DFT results

* InAl2P3 (P3m1), Si substituting for Al (site 2 of 2), 1 in 8: GGA-PBEsol lattice parameter a 3.963 Å, c 9.622 Å, average bond length at the dopant site (4 nearest neighbors) 2.327 Å, volumetric strain based on volume per atom -1.002 %
* Sc4S3Se3, Cd-on-Sc substitution (Cd_Sc) (next to 4 S and 2 Se) in a sheet, site fraction 1/8: GGA-PBE lattice parameter a 3.851 Å, lattice constant b 6.580 Å, thickness t measured between outermost atomic centres 6.415 Å, average bond length at the dopant site (6 nearest neighbors) 3.042 Å, relative change in area per atom 0.927 %